Simulation summary

MoGeO₂ (space group C2/m), -3% biaxial strain in the (010) plane / LDA / volume 11.0 Å³/atom